formula & symmetry & method & density of states within about 0.4 eV of the Fermi level [states/eV per atom] \\
\hline
HfSnSe3Te & P3m1 & r²SCAN+rVV10 & 0.097 \\